Compound	Symmetry	System	Method	Result
Li₄Ca₂MgSi₂N₆	C2/m, No. 12	substitutional Cu impurity at the Mg site, in the growth that favours it most	r2SCAN with HSE06 band edges	ΔE_f(q = +1) with the Fermi energy at the VBM 0.50 eV
In(101) on NaCl(001) (rock salt structure)	-	-	r2SCAN+rVV10	interfacial separation 3.44 Å